First-principles data

Within DFT (PBEsol), cadmium fluoride (CdF2) (P3121) is found to have a D_calc of 6.388 g/cm³, a mean NN distance of 2.203 Å, an a-axis length of 5.268 Å, a c lattice constant of 4.881 Å and a mean distance between the cadmium site and the 4 closest atoms of 2.215 Å. Measurements on CdF2 (Fm-3m) find a density of 6.33 g/cm³ (298 K).
Within DFT (PBEsol), Co2PtCuAl2 (P-4m2) is found to have a volume of 15.1 A^3/atom.